Simulation summary

Q: What does sX-LDA give for the (101) surface of Rb2PdBr4Cl2 (I4/mmm) (5.9 Å film)?
A: The calculated band gap Eg is 1.58 eV.

Task: estimate the HSE result for a BaSr2Ga2Si2(010) slab (Immm, orthorhombic) (thickness t = 12.1 Å).
Answer: calculated band gap Eg 0.00 eV

Q: What does HSE12 give for a B2NP(110) slab (Pmc2_1, orthorhombic) (thickness t = 12.5 Å)?
A: The calculated band gap Eg is 2.07 eV.

Task: estimate the evGW0@r2SCAN result for GeSiO4 (Cmmm).
Answer: calculated band gap Eg 6.43 eV